Calculated properties

## O vacancy with 2 added H atoms near the amorphous ZrO2/amorphous Al2O3 interface, distance from interface 1 into the amorphous Al2O3: 0.1 Å
r²SCAN results
remark: one site in one model; the passivant doesn't stay bonded at the defect; includes a wider rearrangement of the stack; the same calculation in HSE06 missed its lab check
+4/+2 CTL referenced to the VBM of amorphous ZrO2: 2.36 eV